r²SCAN+rVV10 predicts that wurtzite Al₀.₆₇Sc₀.₃₃N in which Be replaces 18.8% of the cations and 6.25% of the N sites are left vacant for charge compensation (fully relaxed Al₂₃Sc₁₆Be₉N₄₅ supercell, one special quasi-random structure) has a Bader charge of Al (average) of 2.49 e, a Bader charge of Sc (average) of 1.88 e, a Bader charge of Be (average) of 1.72 e and a Bader charge of N (average) of -2.29 e.
rev-vdW-DF2//r²SCAN+rVV10 predicts that the reaction HfI4 → HfI3* + I* at a full inhibitor layer of butanal (bound by butanal → C4H7O* + ½ H2; 3.8 per nm²) on clean (0001) surface of ruthenium (A = 1.57 nm² per cell) (remark: not checked against measurements; the inhibitors move aside, over an unknown barrier; the top may be a constrained point on the way into the layer) has a ΔETS (vs. separated reactants) of -0.26 eV and a shift of the transition-state energy by the inhibitor, inhibited less uninhibited surface, each at its best site of 4.68 eV.
r2SCAN meta-GGA gives carbon-doped InP (F-43m) with a dopant concentration of 6.1×10²⁰ atoms/cm³ (3.12% of the indium replaced) (periodic array of neutral dopants, at the undoped r2SCAN+rVV10 lattice, site symmetry 3m, no spin-orbit coupling) (remark: not checked against measurements; another form is close in energy, and other methods may prefer it) a C-projected weight of the conduction-band edge of 2.9 % and a difference in conduction band edge energy between spin channels (minority minus majority) of 0.049 eV.
transition-state theory on r²SCAN+rVV10 (no better than guessing on published processes) gives the initial uptake of bis(tert-butylimido)bis(dimethylamido)molybdenum after the inhibitor butylphosphonic acid (100 Pa; a full layer wherever it stays) on pair of bare Mo(110) and, as its reference, amorphous SiO₂ with 4.1 OH/nm² (precursor partial pressure 10 Pa) (remark: this method missed its lab check on sticking probabilities; first steps on ideal surfaces, not a film's selectivity; one patch of a glass that a learned potential made; the slab has a lower form; this approach missed its lab check on selectivity; uptake on Mo(110) is rough; uptake on SiO2 is rough) an orders of magnitude by which uptake on Mo(110) is faster than on SiO₂ at 150 °C of -61.0, an orders of magnitude by which uptake on Mo(110) is faster than on SiO₂ at 250 °C of -49.4 and an orders of magnitude by which uptake on Mo(110) is faster than on SiO₂ at 350 °C of -41.4.
RPBE//r²SCAN+rVV10 gives the reaction O-InMe2* + H2O + H2O → O-InMe(OH)* + CH4 + H2O (co-reactant's ligand exchange; following O-H* + InMe3 → O-InMe2* + CH4; the grafted In is bonded to one O and one OH of the surface) on α-cristobalite SiO₂(101) with single silanols (one OH per surface Si) at 4.9 per nm² (A = 1.63 nm² per surface cell) (remark: not checked against measurements) a co-adsorption energy of both molecules before reaction, negative if bound of -0.60 eV, an energy of reaction between isolated reactants and isolated products of -0.87 eV, a ΔE_rxn from the separated reactants to the separated products, at the most favourable site found of -0.98 eV, an energy change from separated reactants to products still adsorbed on the surface of -1.31 eV and a total E_des of the two product gases of 0.43 eV.
ωB97M-V//ωB97X-D3(BJ) predicts that dissociative electron attachment to gas-phase RuCl₂(CO)₃ yielding Cl⁻ and RuCl(CO)₃ (remark: not checked against measurements) has a thermodynamic threshold energy at 0 K of -0.70 eV.
LAK on r²SCAN geometries gives an O atom (bonded to 2 In, 1 Ga and 1 Zn at 1.94 to 2.24 Å) (the highest in coupling of 3 such) in amorphous phase of In-Ga-Zn-O with 2:2:1 cation stoichiometry (defect-free, melt-quenched sample 1) (remark: such values missed their lab check; a learned potential made the glass) a ¹⁷O C_Q of 2.64 MHz.
HISS gives F on O's site in amorphous In-Zn oxide (In:Zn = 1:5) (at an O site originally bonded to Zn at 1.95 Å, Zn at 1.96 Å, Zn at 1.96 Å, Zn at 2.01 Å, Fermi level at the conduction band minimum, against ½F2 and ½O2) (remark: a learned potential made the glass; not checked against measurements; one site in one model) an E_form, charge state +1 of -0.55 eV.